First-principles data

With DFT (r2SCAN), we obtain for a Ge substitutional on O in rutile O2Ti in P42/mnm (1 in 32) (remark: doubtful: two programs disagree under PBEsol) a net spin magnetisation per cell of 4 μ_B and a largest local spin magnetic moment μ_spin of 0.378 μ_B.
With hybrid DFT (HSE06), we obtain for tetragonal GaHf4Pd in P4/mcc a N(E) within ~0.4 eV of E_F of 0.792 states/eV per atom.
Calculations on a Li substitutional on Ag in tetragonal AgInPt6 in P4/mmm (1 in 4) with HISS yield a N(E) within ~0.4 eV of E_F of 0.606 states/eV per atom.
With DFT (r2SCAN), we obtain for a neutral P vacancy (next to 3 Hf and 6 Os) in HfOsP in P31m (27-atom cell) a mean radial displacement of the defect's first coordination shell (positive outward) of -0.055 Å and a largest displacement of a host atom of 0.476 Å.
Calculations on the (11-20) facet of trigonal CdNa2STe in P3m1 (4.6 Å film) with N12-SX yield a calculated smallest valence-to-conduction band gap at the same k-point of 2.845 eV.
Calculations on La3Pt4Ga4 in Immm with mBEEF yield a calculated E_gap of 0.00 eV.
With DFT (PBEsol), we obtain for the (100) facet of orthorhombic Au3O2Rb5 in Pbam (14.6 Å film) a calculated E_gap of 0.62 eV.
With HSE03, we obtain for the (11-20) facet of trigonal Al2BGaP4 in P3m1 (5.5 Å film) an electron affinity of 4.65 eV.
With DFT (PBEsol), we obtain for the (100) facet of orthorhombic La3Mn2N5 in Immm (3.6 Å film) (remark: not the ground state) a net spin moment of 0.79 μ_B/atom.
Calculations on a neutral Se-site vacancy (next to 2 Cd and 2 Zn) in rhombohedral Cd3Se7Zn4 in R3 (28-atom cell) with DFT (PBEsol) yield a calculated largest energy gap near the Fermi level of 1.583 eV and a calculated energy gap between occupied and unoccupied states of 1.583 eV.
Calculations on a Rb substitutional on K in orthorhombic CsKSnZn in Amm2 (1 in 8) with DFT (PBEsol) yield a substitutional energy of -0.03 eV.
With MS-PBEl, we obtain for the (110) facet of orthorhombic BaBi2CaHg in Cmc21 (9.4 Å film) (remark: doubtful: it includes the strain energy of another functional's geometry) a surface energy of 0.52 J/m2.